We ran HSE on NbCuZn (Cmcm) (on the lattice of NbIrZn) and found that its DOS near E_F (about ±0.2 eV) is 0.575 states/eV per atom.
When Nb5Mo3 (P4/mmm) (at 4.5 GPa) is calculated with r²SCAN, the DOS near E_F (about ±0.2 eV) is 0.724 states/eV per atom.
We ran GGA-PBEsol on Hf₂Nb₂Ga (I4/mmm) and found that its DOS near E_F (about ±0.2 eV) is 0.892 states/eV per atom, its Voigt–Reuss–Hill shear modulus is 53.75 GPa, its Young's modulus (Voigt–Reuss–Hill average) is 143.1 GPa, its C11 is 213.4 GPa, its C12 is 111.6 GPa and its C13 is 110.8 GPa.
When HfTa₃Nb₂C₃ (P3m1) is calculated with MS2 (remark: doubtful), the DOS near E_F (about ±0.2 eV) is 0.459 states/eV per atom.